Simulation summary

| Formula | Space group | System | Theory | Remark | Result | observed |
|---|---|---|---|---|---|---|
| La<sub>2</sub>FeO<sub>2</sub>S<sub>2</sub>(010) | C2/m | 7.8 Å thick film | DFT-PBEsol | - | electron affinity χ 2.72 eV | - |
| Sn2AsBr | Pmn21 | sheet, 1 layer | rev-vdW-DF2 | - | cleavage energy E<sub>cl</sub> 0.30 J/m2 | - |
| Sn<sub>2</sub>STe(010) | Cm | 6.4 Å thick film | PET-OMat-S (machine-learned potential) | - | specific surface energy 0.32 J/m2 | - |
| monoclinic In<sub>2</sub>Ge<sub>2</sub>O<sub>7</sub> | - | - | PBE0@PBE | - | computed bandgap 4.45 eV | band gap = 4.43 eV |
| W<sub>3</sub>MoSi<sub>8</sub> (tungsten molybdenum silicide) | Immm | (010) facet, 11.8 Å thick film | vdW-DF-cx | - | computed bandgap 0.00 eV | - |
| B-Ta<sub>2</sub>O<sub>5</sub> | C2/c | neutral O vacancy (site 2 of 3), periodic cell with 28 atoms | DFT-r2SCAN | - | average outward displacement of the defect's nearest neighbors -0.063 Å; maximum atomic displacement in the host lattice 0.169 Å | - |
| cubic BaSnO3 | Pm-3m | Nb substituting for Sn, 1 in 7 | DFT-PBE | doubtful: it includes the strain energy of another functional's geometry | substitution energy -4.87 eV | - |
| zinc-blende ZnS | F-43m | neutral S vacancy, periodic cell with 32 atoms | DFT-PBE | - | average outward displacement of the defect's nearest neighbors -0.248 Å; maximum atomic displacement in the host lattice 0.470 Å | - |